Computed values

Calculations on thermal MoCp2Cl2/(CH3)2NNH2 ALD of Mo on Mo(110) (doses: 10 Pa for 2 s then 100 Pa for 10 s, with 5 s purges) with a mean-field microkinetic model on optB88-vdW//rev-vdW-DF2 (worse than guessing on published processes) (remark: this model missed its lab check; the precursor already loosens a ligand as it lands; the model has no sink for the precursor's carbon, so any that stays limits growth; no growth of Mo, with solid C favoured; that may be false, as this functional puts deposition too far uphill) yield a net Mo atom uptake per ALD cycle at 100 °C of 0.00 atoms/nm², a net Mo atom uptake per ALD cycle at 200 °C of 0.00 atoms/nm², a net Mo atom uptake per ALD cycle at 300 °C of 0.00 atoms/nm² and a net Mo atom uptake per ALD cycle at 400 °C of 0.00 atoms/nm².
With binary-encounter-Bethe (BEB) theory on G0W0 levels//ωB97X-D3(BJ), we obtain for gaseous IrS3 (name: iridium trisulfide) (remark: not checked against measurements; spin-contaminated) a peak total electron-impact ionisation cross-section of 17.4 Å² and an incident electron energy at maximum ionization cross section of 64 eV.
With ωB97M-V//ωB97X-D3(BJ), we obtain for the gas-phase dissociative ionization e⁻ + MnCp(CO)2(NCMe) → Mn(CO)2(NCMe)⁺ (rearranged) + Cp + 2 e⁻ (NCMe: acetonitrile) (remark: not checked against measurements; the double hybrid and the other functionals disagree) a thermochemical threshold at 0 K of 9.02 eV.
Calculations on the reaction Se-Se + H2S → Se-SH + H-Se of one molecule with one Se-Se bond in amorphous GeSe$_2$ network (at one 2.34 Å bond picked for a low transition state, with the attacked Se bonded to 1 Se and 1 Ge, and the leaving Se to 1 Se and 1 Ge at an angle of 102° to the bond, in the product) with r2SCAN+rVV10 (remark: a learned potential made the glass) yield a Se–Se distance between the attacked center and the leaving atom of 3.37 angstrom, a distance between the attacked Se and the S of the molecule of 2.18 angstrom, a distance between the S of the molecule and the transferred H of 4.10 angstrom and a r(leaving Se···transferred H) of 1.50 angstrom.
With DD-RSH-CAM, we obtain for a Pt interstitial ($\mathrm{Pt_{i}}$) in magnesium aluminate spinel [Fd-3m] (remark: a lower state may be missing; spin-orbit coupling matters here, and is left out; less sure for a partly filled d or f shell; a charge may not be stable; an unsure finite-size correction; the carriers may be the host's own; the host's gap may be too wide; the guest may have taken a host atom's site; this method missed its lab check) a transition level (+5/+4) above E$_v$ of 0.19 eV and a transition level (+5/+4) below E$_c$ of 9.04 eV.
With rev-vdW-DF2, we obtain for freestanding monolayer h-BN with Nb substituted at the N site (remark: the conduction band edge is a weakly bound state; such values missed their lab check) a double donor level (+2/+1) below E$_c$ of 6.31 eV.
Calculations on the band of the W-O stretch of O bonded to Mo and W (mixed with the Mo-O stretch of O bonded to Mo and W; one mode per cell) at the reacting site after the step MoO2Cl2 → MoOCl2* + O* on clean W(110) (in-plane cell area of 1.1 nm²) with rev-vdW-DF2 (remark: not checked against measurements; the product may have lower forms) yield an infrared intensity per cell for polarization perpendicular to the surface of 1.7 km/mol.
Calculations on the sublimation 1/2 Hf2(C7H17N2O)2(OEt)6(s) → HfC13H32N2O4(g) (C7H17N2O has SMILES CN(C)CC([O-])CN(C)C) (hypothetical P-1 molecular crystal with the packing of its Ti counterpart, primitive cell with Z = 2, disorder represented by an ordered model) with r2SCAN-D4//rev-vdW-DF2 (remark: the same calculation in rev-vdW-DF2 missed its lab check on differences between like compounds) yield a static sublimation energy without vibrational contributions of 170.2 kJ mol⁻¹ and a sublimation enthalpy at 298 K, estimated as the static lattice energy magnitude minus 2RT of 165.3 kJ mol⁻¹.
With DFT-r2SCAN, we obtain for ZnO (P63mc) with P on 2.78% of the Zn sites (1.2×10²¹ cm⁻³) (periodic array of neutral dopants, at the undoped r2SCAN lattice, site symmetry m, no spin-orbit coupling) (remark: the same calculation in HSE06 missed its lab check; another form is close in energy, and other methods may prefer it) a c-axis optical effective mass of the undoped host at the same electron density in the rigid-band approximation of 0.457 m0 and a conductivity effective mass perpendicular to c (pristine host, rigid-band model, same electron density) of 0.477 m0.
Calculations on the reaction O-H* + O-Ta(OH)4* → (O)2Ta(OH)3* + H2O (condensation; following O-H* + TaCl5 → O-TaCl4* + HCl and then O-TaCl4* + H2O → O-TaCl3(OH)* + HCl and then O-TaCl3(OH)* + H2O → O-TaCl2(OH)2* + HCl and then O-TaCl2(OH)2* + H2O → O-TaCl(OH)3* + HCl and then O-TaCl(OH)3* + H2O → O-Ta(OH)4* + HCl; the grafted Ta is bonded to one O and two OH of the surface) on hydroxylated Al$_2$O$_3$(0001) of the α phase, with 15.3 bridging OH groups per nm² (in-plane supercell area of 1.37 nm²) with HSE06-D3(BJ)//r2SCAN+rVV10 yield an energy of the slab's lowest unoccupied state relative to the vacuum level after reaction and removal of any gas-phase product of -0.93 eV.
Calculations on the reaction Rh(cod)(Cp)* + H* → Rh(cod)* + CpH* on Rh(211) precovered with 11.2 H per nm² (1.78 nm² cell, cod: 1,5-cyclooctadiene) with rev-vdW-DF2 (remark: the barrier may be too high, as the path starts above the reactants' lowest state; the barrier may be too low, as DFT didn't follow the whole path; DFT didn't follow the whole path) yield a d(Rh–C) at the transition state for the bond being cleaved of 2.15 angstrom, a d$_{TS}$(C-H), forming bond of 1.46 angstrom, a magnitude of the imaginary frequency at the transition state in the rigid-slab approximation of 836 cm⁻¹, a q$_{ads}$(TS), net Bader charge of -0.02 e and a change in forward activation energy on including zero-point energy of -0.12 eV.
With r2SCAN+rVV10, we obtain for a surface Hf atom (bonded to 6 O; 0.9 Å below the adsorbate-free surface's top heavy atom) beside reacted BF3 (split into BF2 (on Hf and O) and F (on Hf)) on HfO$_2$(001) (monoclinic, clean surface) (adsorption density 0.95 nm⁻²) (remark: the surface is metastable, as it has a lower form; other products may be lower) a smallest bonded Hf–O distance of 1.96 angstrom and a maximum bond distance r$_{max}$(Hf–O) of 2.28 angstrom.
With DFT-r2SCAN, we obtain for GaP:O (F-43m, [O] = 1.5×10²¹ cm⁻³, 6.25% of the P sublattice) (periodic dopants in charge state q = 0, undoped lattice parameters from r2SCAN) (remark: not checked against measurements) a mean linear eigenstrain of the cell of -0.788 %, a dopant-induced linear strain normalized to dopant density of -5.11 Å3 and a calculated band gap change due to dopant-induced lattice strain alone of -0.040 eV.
Calculations on an Ir-for-Ga substitution ($\mathrm{Ir_{Ga}}$) in monoclinic ordered Ga$_{0.125}$Al$_{0.875}$N [Cm] (ordered alloy) with r2SCAN with HSE06 band edges (remark: spin-orbit coupling matters here, and is left out; less sure for a partly filled d or f shell; a charge may not be stable; an unsure finite-size correction; the host's gap may be too narrow) yield a triple acceptor level (-2/-3) above E$_v$ of 5.10 eV and a triple acceptor level (-2/-3) below E$_c$ of 0.13 eV.
Calculations on the band of the torsion of OH bonded to Si (mixed with the skeletal bend at B bonded to three O; one mode per cell) at the reacting site after the step B-O-H* + Hf(NMe2)4 → B-O-Hf(NMe2)3* + HNMe2 (earlier: BCl3 binds at O-H and loses Cl as HCl, then H2O replaces the grafted group's Cl with OH, releasing HCl (twice)) on α-cristobalite SiO$_2$(101) surface with 4.9 single silanol groups per nm² (in-plane cell area of 1.6 nm²) with rev-vdW-DF2 (remark: such values missed their lab check in r2SCAN+rVV10; the product may have lower forms; less sure, as it couples to atoms that were held) yield a band position (harmonic approximation) of 735 cm⁻¹.
With r2SCAN+rVV10, we obtain for the band of the Ga-O stretch of O bonded to Ga, In and Sn (mixed with the Sn-O stretch of O bonded to Ga, In and Sn; one mode per cell) at the reacting site before the step O-SnMe3* + H2O → O-SnMe2(OH)* + CH4 (earlier: SnMe4 binds at O-H and loses Me as CH4) on amorphous InGaZnO$_4$ with a surface OH density of 6.9 nm⁻² (in-plane cell area of 1.2 nm²) (remark: such values missed their lab check in r2SCAN+rVV10; one small patch, and a learned potential made the glass) a band position (harmonic approximation) of 667 cm⁻¹ and a harmonic wavenumber with deuterium substituted for hydrogen of 677 cm⁻¹.